Computed values

optB88-vdW//rev-vdW-DF2 predicts that the reaction Br2* → 2 Br* on Mo/Si-terminated tetragonal MoSi2(110) (remark: the same calculation in rev-vdW-DF2 missed its lab check; no saddle, as the path falls straight to the products; a reactant or product has no intact minimum) has an E_max(proposed path) − E(gas-phase reactant) of -1.62 eV.
rev-vdW-DF2 predicts that the reaction AlCl3* → AlCl2* + Cl* on Al-terminated γ-TiAl(110) precovered with 19.0 Ti per nm² (1.37 nm² cell) (remark: this method missed its lab check on clean surfaces' barriers; no saddle, as the path falls straight to the products; a reactant or product has no intact minimum; further bonds break past the saddle) has an E_max(proposed path) − E(gas-phase reactant) of -4.84 eV.
optB88-vdW//rev-vdW-DF2 gives the reaction Co(CO)4* → Co(CO)3* + CO* on Al/Co-terminated CoAl(110) precovered with 4.4 CH3 per nm² (0.91 nm² cell) (remark: the same calculation in rev-vdW-DF2 missed its lab check on clean surfaces' barriers; the layer rearranges into a higher form than its reference, and a lower one may exist; no saddle, and the path may rise further) an E_max(proposed path) − E(gas-phase reactant) of -3.57 eV.
optB88-vdW//rev-vdW-DF2 predicts that the reaction CO* → C* + O* on Mo(321) precovered with 9.0 CO per nm² (1.11 nm² cell) (remark: the same calculation in rev-vdW-DF2 missed its lab check on clean surfaces' barriers; the layer has a lower arrangement that the search missed; the surface itself rearranges; counts from the reactant's rearranged layer; the search may have missed a lower arrangement of the layer; any barrier to entering the layer is left out; no saddle was found on the path) has an E_max(proposed path) − E(gas-phase reactant) of -1.26 eV.
RPBE//rev-vdW-DF2 predicts that the reaction I2* → 2 I* on N-terminated ε-TaN(10-11) (remark: no saddle, as the path falls straight to the products; a reactant or product has no intact minimum) has an E_max(proposed path) − E(gas-phase reactant) of -0.44 eV.
optB88-vdW//rev-vdW-DF2 predicts that the BH3* → BH2* + H* step on the (211) facet of Ir precovered with 1.6 hfac per nm² (1.82 nm² cell, hfac: hexafluoroacetylacetonate) (remark: the same calculation in rev-vdW-DF2 missed its lab check on clean surfaces' barriers; no saddle, as the path falls straight to the products; a reactant or product has no intact minimum; further bonds break past the saddle) has an E_max(proposed path) − E(gas-phase reactant) of -2.40 eV.
rev-vdW-DF2 predicts that the reaction Rh(Me-amd)(CO)2* → Rh(CO)2* + Me-amd* on Rh(111) precovered with 11.4 Al per nm² (1.57 nm² cell, Me-amd: N,N'-dimethylacetamidinate) (remark: this method missed its lab check on clean surfaces' barriers; the layer has a lower arrangement that the search missed; the surface itself rearranges; the search may have missed a lower arrangement of the layer; no saddle, as the path falls straight to the products; the top lies below the separated reactants or products) has an E_max(proposed path) − E(gas-phase reactant) of -3.75 eV.
optB88-vdW//rev-vdW-DF2 predicts that the reaction H2* → 2 H* on Ru(0001) precovered with 5.9 C2H5 per nm² (1.02 nm² cell) (remark: the same calculation in rev-vdW-DF2 missed its lab check on clean surfaces' barriers; any barrier to entering the layer is left out; no saddle, as the path falls straight to the products) has an E_max(proposed path) − E(gas-phase reactant) of -0.05 eV.
RPBE//rev-vdW-DF2 gives the elementary step SiH4* → SiH3* + H* on the Ni/Si-terminated NiSi(111) surface precovered by 1.3 iPr-amd nm⁻² (1.54 nm² cell, iPr-amd: N,N'-diisopropylacetamidinate) (remark: any barrier to entering the layer is left out; no saddle was found on the path) an E_max(proposed path) − E(gas-phase reactant) of 1.07 eV.
RPBE//rev-vdW-DF2 predicts that the H-transfer step from adsorbed SiH2(CH3)2 to the Ni(111) surface, SiH2(CH3)2* → SiH(CH3)2* + H* (remark: it probably has a faster way to split; no saddle was found on the path) has an E_max(proposed path) − E(gas-phase reactant) of 0.23 eV.
optB88-vdW//rev-vdW-DF2 gives the decomposition of surface-bound PtF6 to surface-bound PtF5 and F on Si-terminated PtSi(011) (b < a < c) bearing an Cl precoverage of 5.7 per nm² (1.58 nm² cell) (remark: the same calculation in rev-vdW-DF2 missed its lab check on clean surfaces' barriers; the surface itself rearranges; the layer rearranges into a higher form than its reference, and a lower one may exist; any barrier to entering the layer is left out; no saddle, as the path falls straight to the products; further bonds break past the saddle) an E_max(proposed path) − E(gas-phase reactant) of -4.58 eV.
RPBE//rev-vdW-DF2 gives AlH(CH3)2* → Al(CH3)2* + H* on Al/Ir-terminated IrAl(110) with 2.9 preadsorbed PF3 per nm² (1.02 nm² cell) (remark: no saddle, as the path falls straight to the products) an E_max(proposed path) − E(gas-phase reactant) of -1.26 eV.
RPBE//rev-vdW-DF2 gives the reaction SiH2Br2* → SiH2Br* + Br* on Sc/Si-terminated ScSi(010) (axes c < a < b) (remark: it probably has a faster way to split; no saddle was found on the path) an E_max(proposed path) − E(gas-phase reactant) of -2.17 eV.
optB88-vdW//rev-vdW-DF2 predicts that the Al(C2H5)2I* → Al(C2H5)I* + C2H5* step on Al-terminated D0₂₃ ZrAl3(110) (remark: the same calculation in rev-vdW-DF2 missed its lab check; no saddle, as the path falls straight to the products; a reactant or product has no intact minimum; further bonds break past the saddle) has an E_max(proposed path) − E(gas-phase reactant) of -1.78 eV.
r2SCAN+rVV10//rev-vdW-DF2 predicts that the reaction Ni(CH2CHCH2)(Cp)* → Ni(Cp)* + CH2CHCH2* on Ni-terminated δ-Ni2Si(100) (axes b < a < c) precovered with 22.9 Ni per nm² (1.05 nm² cell) (remark: the same calculation in rev-vdW-DF2 missed its lab check on clean surfaces' barriers; the barrier may be too high, as the path starts above the reactants' lowest state; may include the slab's own magnetism; the program warned about an electronic state; no saddle was found on the path) has an E_max(proposed path) − E(gas-phase reactant) of -3.69 eV.